When a surface O atom (bonded to Si, and to Hf of the adsorbate; 0.3 Å below the adsorbate-free surface's top heavy atom) beside the adsorbed product of the step O-Hf(NEtMe)3* + H → O-Hf(NEtMe)2* + HNEtMe (earlier: Hf(NEtMe)4 binds at O-H and loses NEtMe as HNEtMe) on α-cristobalite SiO$_{2}$(101) surface with 4.9 single silanol groups per nm² (coverage 0.61 per nm²) is calculated with r²SCAN ΔSCF on r²SCAN+rVV10 geometries (remark: its lab check passed, but had no case like this; the product may have lower forms), the oxygen 1s ionisation energy referred to the adsorbate-free surface's vacuum level after calibration against a single measured line is 536.28 eV, the O 1s binding energy shift relative to the substrate peak is -1.70 eV, the initial-state O 1s chemical shift referenced to the substrate signal is -0.95 eV and the final-state component of the O 1s CLS (referenced to the substrate line) is -0.75 eV.